Q: What does r2SCAN give for NbV₅ [P3̄m1] (-2% uniaxial deformation along [0001])?
A: The density of states within about 0.2 eV of the Fermi level is 1.508 states/eV per atom, the energy relative to the unstrained cell is 1.442 meV/atom and the uniaxial stress, positive in tension is -1.689 GPa.

Q: What does r2SCAN give for Ba₂CuF₆ [I4/mmm]?
A: The density of states within about 0.2 eV of the Fermi level is 0.055 states/eV per atom, the spin polarisation near the Fermi level is -100 % and the largest spin moment on one atom is 0.768 μB.

Q: What does v2-sregTM give for TcF₆ [R3̄] (at a pressure of 1 GPa)?
A: The density of states within about 0.2 eV of the Fermi level is 1.626 states/eV per atom.

Q: What does vdW-DF3-opt2 give for AgSn₂Sb [R3̄m]?
A: The density of states within about 0.2 eV of the Fermi level is 0.426 states/eV per atom and the mean Fermi velocity is 9.488 10⁵ m/s.

Q: What does r2SCAN give for Ca₂Ni₆SnC [R3̄m] ((0001) biaxial strain, ε = -2.4%) (remark: doubtful: the average over energy may be far from the value at the Fermi level itself, and can even change the other way)?
A: The density of states within about 0.2 eV of the Fermi level is 0.478 states/eV per atom.

Task: estimate the vdW-DF-C09 result for Hf6RhIn2 [P-62m].
Answer: density of states within about 0.2 eV of the Fermi level 1.115 states/eV per atom

Q: What does LDA give for Ti2S3Se [P3m1]?
A: The density of states within about 0.2 eV of the Fermi level is 0.569 states/eV per atom.

Task: estimate the HSE06 result for LuCuSn₂ [P4/nmm] (remark: doubtful).
Answer: density of states within about 0.2 eV of the Fermi level 0.313 states/eV per atom